First-principles data

Sr3Ca4 [I4/mmm], (001) surface, 15.1 Å film
functional: WC
specific surface energy: 0.63 J/m²

SnPb2Mg2Se2Te3 [Imm2]
functional: r2SCAN
volume: 29.0 Å³ per atom

monoclinic calcium hafnium platinum oxide (Ca₄HfPtO₈) [P2/m]
functional: HSE06
remark: doubtful: it includes the strain energy of another functional's geometry
energy of mixing ΔE_mix (reference states: Ca₂PtO₄ and Ca₂HfO₄, both in space group Pbam): 1.208 meV/atom

tetragonal intermetallic Ag₂Cu₃ [P4/mmm], (100) surface, 6.9 Å film
functional: r2SCAN
N(E) within ~0.2 eV of E_F: 0.287 states/eV per atom

tetragonal intermetallic WCo₂Pt [I4̄m2], (100) surface, 9.1 Å film
functional: HSE06
net magnetic moment μ: 0.92 Bohr magnetons per atom

trigonal FeSrO₆I [P312], (112̄0) surface, 5.2 Å film
functional: PET-OMat-S (machine-learned potential)
remark: not the ground state
specific surface energy: 1.05 J/m²

orthorhombic molybdenum nickel silicide (MoNi₂Si₃) [Pmc2₁]
functional: PBEsol
heat of formation: -0.56 eV atom⁻¹

tetragonal intermetallic Sc₂WRh₉ [P4/mmm], Mo_W, 1 in 4
functional: r2SCAN+SOC
substitutional energy: 0.11 eV

FePt3Ni12 [Fmmm]
functional: r2SCAN
cell parameter a: 7.209 Å
b-axis length: 7.212 Å
c: 14.36 Å

monoclinic lithium aluminum gallium oxide (Li₃Al₂GaO₆) [Cm]
functional: r2SCAN
max. Γ phonon freq. (computed cell): 890.3 1/cm
energy of mixing ΔE_mix (reference states: LiAlO₂ and LiGaO₂, both in space group R3m): -2.946 meV/atom

FrAt [Pm-3m]
functional: RS-DDH
computed largest E_g near the Fermi energy: 4.102 eV
computed ε(lowest unoccupied) − ε(highest occupied): 4.102 eV

Mg2InAsN4 [Pmn21]
functional: r2SCAN
shear modulus (VRH average): 74.92 GPa
Hill Young's modulus E_H: 191.9 GPa
ν_VRH: 0.281
longitudinal acoustic velocity (polycrystalline average): 7.167 km s⁻¹
isotropic aggregate V_S: 3.958 km s⁻¹
Debye temperature Θ_D from the average sound velocity: 561.6 K

orthorhombic intermetallic Ti₃Ru [Cmcm]
functional: r2SCAN
heat of formation: -0.40 eV atom⁻¹

orthorhombic intermetallic TiW₂MoAl₁₂ [Pmm2]
functional: r2SCAN
N(E) within ~0.4 eV of E_F: 0.368 states/eV per atom

cubic intermetallic Pt₇Pd [Fm3̄m], Ag_Pt (next to 12 Pt), 1 in 28
functional: r2SCAN
cell parameter a: 7.876 Å
average distance from the impurity site to the 12 nearest atoms: 2.791 Å
change in cell volume per atom: 0.319 %

tetragonal scandium manganese iron boride (ScMnFeB₂) [I4̄m2]
functional: AM05
remark: doubtful: it includes the strain energy of another functional's geometry
heat of formation: -0.55 eV atom⁻¹

perovskite GaLuO₃ [Pnma], (100) surface, 5.5 Å film
functional: r2SCAN+D4
ionization potential: 6.07 eV

tetragonal chromium germanide (Cr₇Ge) [P4/mmm], middle pair
functional: r2SCAN+SOC
remark: doubtful
N(E) within ~0.4 eV of E_F: 0.402 states/eV per atom
net magnetic moment of the simulation cell (spin only): 4.159 μB
largest local spin magnetic moment μ_spin: 2.283 μB
largest absolute orbital contribution to an atom's magnetic moment: 0.009 μB

Mo₂S₂SeTe, two-dimensional crystal
functional: HSE06
cell parameter a: 3.270 Å
b-axis length: 5.622 Å
distance between the outermost atomic planes: 3.615 Å

La2Zn2Al3 [P21/m], neutral Al vacancy (9-fold site), 28-atom cell, from the pure elements
functional: r2SCAN
formation energy: 1.49 eV

triclinic Sn₇Ge₅Si₄ [P1]
functional: HSE06
computed ε(lowest unoccupied) − ε(highest occupied): 0.000 eV

orthorhombic intermetallic Au₄Al [Cmmm], (010) surface, 14.6 Å film
functional: HSE06
E_vac − E_F: 5.03 eV

trigonal intermetallic RhPd₂In₆ [P3̄m1], (112̄0) surface, 8.9 Å film
functional: PBEsol
specific surface energy: 0.98 J/m²

NiAlP [F-43m]
functional: r2SCAN
volume: 13.3 Å³ per atom

Sc2Mo2C3 [C2/m], (001) surface, 5.2 Å film
functional: LDA
E_vac − E_F: 4.16 eV

tetragonal intermetallic Ca₂MgRh₂ [P4/mbm]
functional: PBEsol
N(E) within ~0.2 eV of E_F: 0.352 states/eV per atom
shear modulus (VRH average): 30.76 GPa
Hill Young's modulus E_H: 80.04 GPa
elastic tensor component C11: 103.1 GPa
elastic tensor component C12: 60.45 GPa
elastic tensor component C13: 43.52 GPa

monoclinic V₄W₂O₁₁N [Cm]
functional: r2SCAN
N(E) within ~0.4 eV of E_F: 0.340 states/eV per atom
spin polarisation of the electronic states near the Fermi level: 99.58 %
largest local spin magnetic moment μ_spin: 1.499 μB

orthorhombic gallium aluminum nitride (Ga₅AlN₆) [C222], V_N⁰ (next to 1 Al and 3 Ga), 24-atom cell
functional: r2SCAN
average outward displacement of the defect's nearest neighbors: -0.050 Å
maximum change in position of a host atom: 0.092 Å

zinc-blende SiGe [F4̄3m], Se_Si, 1 in 27
functional: LDA
computed ε(lowest unoccupied) − ε(highest occupied): 0.000 eV

FePd7 [Fm-3m], neutral Fe vacancy, 32-atom cell
functional: PBEsol
N(E) within ~0.4 eV of E_F: 1.275 states/eV per atom
spin polarisation of the electronic states near the Fermi level: -24.55 %
net magnetic moment of the simulation cell (spin only): 19.45 μB
largest local spin magnetic moment μ_spin: 3.426 μB

tetragonal manganese selenide (MnSe) [I4̄m2], Cu_Mn, 1 in 16
functional: r2SCAN+rVV10
net magnetic moment of the simulation cell (spin only): 4 μB
largest local spin magnetic moment μ_spin: 4.360 μB

CaGeO₃ perovskite [Pnma], vanadium on the germanium site, 1 in 8
functional: r2SCAN-L
remark: doubtful
computed largest E_g near the Fermi energy: 1.674 eV